Simulation summary

RPBE gives an In dangling bond with two P and one O back bonds near the interface between Al$_{2}$O$_{3}$ and In-terminated InP(001) (0.5 Å into the InP from interface 1, the upper cation-terminated (001) face of InP against Al2O3, total charge 0, reaction: In• + HCl → In-Cl + H) (remark: one path at one site in one model; the released atom ends up bonded, not free; not checked against measurements) an energy of the initial state with respect to the neutral dangling bond plus free HCl of 0.66 eV.
RPBE gives a Ge dangling bond (backed by two Si and one Ge) near the interface of SiO2 on relaxed Si0.5Ge0.5(001) (0.5 Å into the Si0.5Ge0.5 from interface 2, total charge 0, reaction: Ge• + HCl → Ge-Cl + H) (remark: one path at one site in one model; the released atom ends up bonded, not free; not checked against measurements) an energy of the initial state with respect to the neutral dangling bond plus free HCl of 1.39 eV and an E$_{FS}$ relative to neutral DB + HCl(g) of 0.66 eV.